Computed values

PET-MAD-S 1.6 (machine-learned potential) predicts that monoclinic Mg₉La₁₆Y₂ (Cm, #8) (two solute atoms far from each other) has an energy change ΔE on forming the pair from isolated defects of 0.001 eV. r2SCAN meta-GGA gives monoclinic Ta₁₅Sc₂Nb₁₃C₁₅ (Cm, #8) (two solute atoms far from each other) (remark: doubtful: the reference from which the result counts may be unsound) an energy change ΔE on forming the pair from isolated defects of -0.076 eV. r²SCAN+D3(BJ)-ATM predicts that monoclinic Ba₂Pd₄SbS₇ (Cm, #8) (close dopant pair) (remark: doubtful: the reference from which the result counts may be unsound) has an energy change ΔE on forming the pair from isolated defects of -0.974 eV. PET-OMat-S (machine-learned potential) predicts that monoclinic Mg₁₂CSe₁₁ (Cc, #9) (intermediate defect pair) has an energy change ΔE on forming the pair from isolated defects of 0.587 eV. DFT (PBEsol) predicts that Hg2B23P10As10Sb5 (P1) (middle pair) (remark: doubtful: the cell isn't fully relaxed) has an energy change ΔE on forming the pair from isolated defects of -0.680 eV. r2SCAN meta-GGA gives orthorhombic Ta₁₂Ag₂Ir₁₃ (Fmm2, #42) (intermediate defect pair) (remark: doubtful: the cells may differ in a second way, such as a distortion that only some of them made, so their differences needn't come from the stated change) an energy change ΔE on forming the pair from isolated defects of -0.046 eV. HSE06 hybrid DFT gives monoclinic Ba₄Sr₂O₅N (C2/c, #15) (two solute atoms far from each other) (remark: doubtful: it includes the strain energy of another functional's geometry) an energy change ΔE on forming the pair from isolated defects of -0.058 eV. optB88-vdW gives monoclinic Ta₈Nb₂C₇S (Cm, #8) (close dopant pair) (remark: doubtful: it includes the strain energy of another functional's geometry) an energy change ΔE on forming the pair from isolated defects of -0.551 eV. PET-MAD-S 1.6 (machine-learned potential) predicts that triclinic Nb₅AsTe₂ (P1, #1) (intermediate defect pair) has an energy change ΔE on forming the pair from isolated defects of -0.138 eV. HSE06 hybrid DFT predicts that B24AuSi7 (P1) (middle pair) (remark: doubtful: it includes the strain energy of another functional's geometry) has an energy change ΔE on forming the pair from isolated defects of -1.236 eV. DFT (PBEsol) gives Fe3Nb3SO11 (P1) (middle pair) (remark: not the ground state; doubtful: the cells may differ in a second way, such as a distortion that only some of them made, so their differences needn't come from the stated change) an energy change ΔE on forming the pair from isolated defects of 0.812 eV. DFT-LDA predicts that Cu5SbAs2Se8 (P1) (far pair) (remark: doubtful: it includes the strain energy of another functional's geometry) has an energy change ΔE on forming the pair from isolated defects of -0.781 eV. DFT-LDA predicts that Cu2As2ClF9 (P1) (middle pair) (remark: not the ground state; doubtful: it includes the strain energy of another functional's geometry) has an energy change ΔE on forming the pair from isolated defects of -0.298 eV. r2SCAN meta-GGA predicts that rhombohedral Mn₂Ag₁₃Bi₆O₁₈ (R3m, #160) (close dopant pair) (remark: doubtful: it includes the strain energy of another functional's geometry) has an energy change ΔE on forming the pair from isolated defects of 0.939 eV. optB88-vdW gives triclinic Hg₇BiO₈ (P1, #1) (intermediate defect pair) (remark: doubtful: it includes the strain energy of another functional's geometry) an energy change ΔE on forming the pair from isolated defects of 0.466 eV. DFT-LDA predicts that triclinic Zr₃PTe₁₄ (P1, #1) (close dopant pair) (remark: doubtful: it includes the strain energy of another functional's geometry) has an energy change ΔE on forming the pair from isolated defects of -0.362 eV.